## VCa<sub>2</sub>O<sub>3</sub> (Immm), +0.8% [010] uniaxial strain
HSE06 hybrid DFT results
net spin moment: 0.00 μ_B/atom